## BaSrCaAg3O6 (Cm)
SevenNet-l3i5 (machine-learned potential) results
ΔE_f: -1.4 eV per atom

## intermetallic CrCo5, (100) slab, approximately 7 Å thick, {110} in cubic notation, with rhodium replacing the outermost cobalt
BEEF-vdW results
remark: doubtful
magnetic moment: 0.6 Bohr magnetons per atom

## NbTeI3 (P2/c), sheet, 2 layers
r2SCAN+D3(BJ) results
electron affinity: 4.5 eV

## Ba3LaRu2O9 (barium lanthanum ruthenium oxide) (P63/mmc), neutral Ag(i) defect, supercell size: 30 atoms, reference: pure elements
WC results
remark: doubtful: it includes the strain energy of another functional's geometry
energy of formation: 2.7 eV